Calculated properties

Pt2SnBi3 in P21 was studied in r2SCAN+rVV10, for the best-conducting or the mean polarisation (remark: above a zero of ε1 at 0.86 eV that is too damped to count), where its lowest plasmon energy (best-conducting or mean polarization) equals 14.41 eV.
VCu in P21/m was studied in r2SCAN, for the best-conducting or the mean polarisation (remark: above a zero of ε1 at 1.29 eV that is too damped to count), where its lowest plasmon energy (best-conducting or mean polarization) equals 14.23 eV.
InNbS2 in P-6m2 was studied in r2SCAN+rVV10, for the best-conducting or the mean polarisation (remark: above a zero of ε1 at 0.35 eV that is too damped to count), where its lowest plasmon energy (best-conducting or mean polarization) equals 19.69 eV.
Within r2SCAN+rVV10, for the best-conducting or the mean polarisation, RaZnBi2 in I4/mmm (remark: above a zero of ε1 at 1.55 eV that is too damped to count) is found to have a lowest plasmon energy (best-conducting or mean polarization) of 11.02 eV.
La3Ag11 in Immm was studied in r2SCAN+rVV10, for the best-conducting or the mean polarisation (remark: above a zero of ε1 at 3.57 eV that is too damped to count), where its lowest plasmon energy (best-conducting or mean polarization) equals 9.14 eV.
TiW3 in Immm was studied in r2SCAN, for the best-conducting or the mean polarisation (remark: above a zero of ε1 at 2.59 eV that is too damped to count), where its lowest plasmon energy (best-conducting or mean polarization) equals 15.50 eV.
Within r2SCAN, for the best-conducting or the mean polarisation, Pd7Te in Fm-3m (remark: above a zero of ε1 at 0.76 eV that is too damped to count) is found to have a lowest plasmon energy (best-conducting or mean polarization) of 20.56 eV.
Within r2SCAN, for the best-conducting or the mean polarisation, D022 titanium trialuminide (remark: above a zero of ε1 at 0.97 eV that is too damped to count) is found to have a lowest plasmon energy (best-conducting or mean polarization) of 16.69 eV.